formula & space group & functional & result \\
\hline
Ag6 Cu3 F14 & P1 & r²SCAN+U & intraband plasma frequency 0.22 eV; root mean square (RMS) electron velocity on the Fermi surface 0.34 ×10⁵ m/s; bulk resistivity × electron mean free path 367 ×10⁻¹⁶ Ω m²; minimum unscreened plasma frequency 0.13 eV; ωp,max 0.28 eV; ρλ product along the best axis 249 ×10⁻¹⁶ Ω m² \\
Cu1 Nb2 Pd1 & P4/mmm & DFT-r2SCAN & intraband plasma frequency 6.36 eV; root mean square (RMS) electron velocity on the Fermi surface 6.18 ×10⁵ m/s; bulk resistivity × electron mean free path 7.95 ×10⁻¹⁶ Ω m²; minimum unscreened plasma frequency 5.43 eV; ωp,max 6.78 eV; ρλ product along the best axis 6.73 ×10⁻¹⁶ Ω m² \\
Cr5 Mo1 & Cmmm & DFT-r2SCAN & intraband plasma frequency 3.27 eV; root mean square (RMS) electron velocity on the Fermi surface 5.38 ×10⁵ m/s; bulk resistivity × electron mean free path 25.6 ×10⁻¹⁶ Ω m²; minimum unscreened plasma frequency 2.56 eV; ωp,max 3.67 eV; ρλ product along the best axis 20.1 ×10⁻¹⁶ Ω m² \\
Sr2Cu3GaSn4 & P-4m2 & DFT-r2SCAN & intraband plasma frequency 4.75 eV; root mean square (RMS) electron velocity on the Fermi surface 7.54 ×10⁵ m/s; bulk resistivity × electron mean free path 17.4 ×10⁻¹⁶ Ω m²; minimum unscreened plasma frequency 2.99 eV; ωp,max 5.43 eV; ρλ product along the best axis 13.9 ×10⁻¹⁶ Ω m² \\
Au6 In1 Zn8 & R-3 & DFT-r2SCAN & intraband plasma frequency 6.25 eV; root mean square (RMS) electron velocity on the Fermi surface 9.71 ×10⁵ m/s; bulk resistivity × electron mean free path 13.2 ×10⁻¹⁶ Ω m²; minimum unscreened plasma frequency 6.07 eV; ωp,max 6.33 eV; ρλ product along the best axis 12.7 ×10⁻¹⁶ Ω m² \\
B7 Co1 Nb3 & Cmcm & DFT-r2SCAN & intraband plasma frequency 3.49 eV; root mean square (RMS) electron velocity on the Fermi surface 3.37 ×10⁵ m/s; bulk resistivity × electron mean free path 14.7 ×10⁻¹⁶ Ω m²; minimum unscreened plasma frequency 3.44 eV; ωp,max 3.57 eV; ρλ product along the best axis 14.4 ×10⁻¹⁶ Ω m² \\
K3U3VSe8 & R-3m & r²SCAN+rVV10 & intraband plasma frequency 1.29 eV; root mean square (RMS) electron velocity on the Fermi surface 2.76 ×10⁵ m/s; bulk resistivity × electron mean free path 83.9 ×10⁻¹⁶ Ω m²; minimum unscreened plasma frequency 0.03 eV; ωp,max 1.58 eV; ρλ product along the best axis 55.9 ×10⁻¹⁶ Ω m² \\
Er1 Ge2 Ni1 & Cmcm & DFT-r2SCAN & intraband plasma frequency 4.64 eV; root mean square (RMS) electron velocity on the Fermi surface 6.02 ×10⁵ m/s; bulk resistivity × electron mean free path 14.9 ×10⁻¹⁶ Ω m²; minimum unscreened plasma frequency 3.59 eV; ωp,max 5.16 eV; ρλ product along the best axis 12.6 ×10⁻¹⁶ Ω m² \\
Fe4 Si1 & I4/m & DFT-r2SCAN & intraband plasma frequency 5.90 eV; root mean square (RMS) electron velocity on the Fermi surface 5.95 ×10⁵ m/s; bulk resistivity × electron mean free path 10.3 ×10⁻¹⁶ Ω m²; minimum unscreened plasma frequency 5.87 eV; ωp,max 5.97 eV; ρλ product along the best axis 9.83 ×10⁻¹⁶ Ω m² \\
Ag1 Ba2 Ga1 Zn6 & C2/m & DFT-r2SCAN & intraband plasma frequency 3.37 eV; root mean square (RMS) electron velocity on the Fermi surface 4.65 ×10⁵ m/s; bulk resistivity × electron mean free path 21.5 ×10⁻¹⁶ Ω m²; minimum unscreened plasma frequency 2.67 eV; ωp,max 3.92 eV; ρλ product along the best axis 16.4 ×10⁻¹⁶ Ω m² \\
Au3 Si1 Y2 & Pmm2 & DFT-r2SCAN & intraband plasma frequency 4.67 eV; root mean square (RMS) electron velocity on the Fermi surface 6.62 ×10⁵ m/s; bulk resistivity × electron mean free path 15.6 ×10⁻¹⁶ Ω m²; minimum unscreened plasma frequency 3.51 eV; ωp,max 5.82 eV; ρλ product along the best axis 10.2 ×10⁻¹⁶ Ω m² \\
Au2 Ge3 & P63/mmc & DFT-r2SCAN & intraband plasma frequency 5.84 eV; root mean square (RMS) electron velocity on the Fermi surface 8.45 ×10⁵ m/s; bulk resistivity × electron mean free path 12.8 ×10⁻¹⁶ Ω m²; minimum unscreened plasma frequency 5.76 eV; ωp,max 5.89 eV; ρλ product along the best axis 12.6 ×10⁻¹⁶ Ω m² \\
ordered LaIn2.5Ga0.5 & Amm2 & DFT-r2SCAN & intraband plasma frequency 3.60 eV; root mean square (RMS) electron velocity on the Fermi surface 6.25 ×10⁵ m/s; bulk resistivity × electron mean free path 25.6 ×10⁻¹⁶ Ω m²; minimum unscreened plasma frequency 2.77 eV; ωp,max 4.81 eV; ρλ product along the best axis 15.1 ×10⁻¹⁶ Ω m² \\
Cu6 Mg12 Pd1 & Im-3 & DFT-r2SCAN & intraband plasma frequency 4.76 eV; root mean square (RMS) electron velocity on the Fermi surface 7.55 ×10⁵ m/s; bulk resistivity × electron mean free path 18.0 ×10⁻¹⁶ Ω m² \\
Ca2Cu2Ge3 & Cmcm & DFT-r2SCAN & intraband plasma frequency 3.70 eV; root mean square (RMS) electron velocity on the Fermi surface 5.62 ×10⁵ m/s; bulk resistivity × electron mean free path 22.1 ×10⁻¹⁶ Ω m²; minimum unscreened plasma frequency 2.86 eV; ωp,max 4.49 eV; ρλ product along the best axis 15.0 ×10⁻¹⁶ Ω m² \\
Ca2 Ni1 O6 Os1 & P21/c & r²SCAN+U & intraband plasma frequency 0.52 eV; root mean square (RMS) electron velocity on the Fermi surface 0.75 ×10⁵ m/s; bulk resistivity × electron mean free path 150 ×10⁻¹⁶ Ω m²; minimum unscreened plasma frequency 0.40 eV; ωp,max 0.60 eV; ρλ product along the best axis 118 ×10⁻¹⁶ Ω m² \\
Ge1 Te4 Th4 & C2/m & r²SCAN+rVV10 & intraband plasma frequency 2.25 eV; root mean square (RMS) electron velocity on the Fermi surface 3.84 ×10⁵ m/s; bulk resistivity × electron mean free path 40.5 ×10⁻¹⁶ Ω m²; minimum unscreened plasma frequency 1.16 eV; ωp,max 3.00 eV; ρλ product along the best axis 25.7 ×10⁻¹⁶ Ω m² \\
Ag1 Pd6 Rh1 & P4/mmm & DFT-r2SCAN & intraband plasma frequency 4.90 eV; root mean square (RMS) electron velocity on the Fermi surface 3.87 ×10⁵ m/s; bulk resistivity × electron mean free path 10.3 ×10⁻¹⁶ Ω m²; minimum unscreened plasma frequency 4.26 eV; ωp,max 5.20 eV; ρλ product along the best axis 9.03 ×10⁻¹⁶ Ω m² \\
MnFePd3 & C2/m & DFT-r2SCAN & intraband plasma frequency 2.84 eV; root mean square (RMS) electron velocity on the Fermi surface 3.04 ×10⁵ m/s; bulk resistivity × electron mean free path 21.3 ×10⁻¹⁶ Ω m²; minimum unscreened plasma frequency 2.43 eV; ωp,max 3.17 eV; ρλ product along the best axis 17.6 ×10⁻¹⁶ Ω m² \\
Ni4 Zn1 Zr1 & F-43m & DFT-r2SCAN & intraband plasma frequency 2.93 eV; root mean square (RMS) electron velocity on the Fermi surface 2.70 ×10⁵ m/s; bulk resistivity × electron mean free path 16.6 ×10⁻¹⁶ Ω m² \\
As1 Sc4 Se3 & Cmmm & DFT-r2SCAN & intraband plasma frequency 4.16 eV; root mean square (RMS) electron velocity on the Fermi surface 5.16 ×10⁵ m/s; bulk resistivity × electron mean free path 15.6 ×10⁻¹⁶ Ω m²; minimum unscreened plasma frequency 3.89 eV; ωp,max 4.39 eV; ρλ product along the best axis 14.3 ×10⁻¹⁶ Ω m² \\
Ga1 Ge3 Pd4 Y2 & P-4m2 & DFT-r2SCAN & intraband plasma frequency 4.82 eV; root mean square (RMS) electron velocity on the Fermi surface 5.74 ×10⁵ m/s; bulk resistivity × electron mean free path 12.8 ×10⁻¹⁶ Ω m²; minimum unscreened plasma frequency 3.87 eV; ωp,max 5.23 eV; ρλ product along the best axis 10.9 ×10⁻¹⁶ Ω m² \\
Cr2B & Fddd & DFT-r2SCAN & intraband plasma frequency 1.62 eV; root mean square (RMS) electron velocity on the Fermi surface 1.52 ×10⁵ m/s; bulk resistivity × electron mean free path 31.2 ×10⁻¹⁶ Ω m²; minimum unscreened plasma frequency 1.40 eV; ωp,max 1.85 eV; ρλ product along the best axis 24.9 ×10⁻¹⁶ Ω m² \\
Co2 La1 & P6/mmm & DFT-r2SCAN & intraband plasma frequency 2.20 eV; root mean square (RMS) electron velocity on the Fermi surface 3.70 ×10⁵ m/s; bulk resistivity × electron mean free path 38.7 ×10⁻¹⁶ Ω m²; minimum unscreened plasma frequency 1.19 eV; ωp,max 2.56 eV; ρλ product along the best axis 29.4 ×10⁻¹⁶ Ω m² \\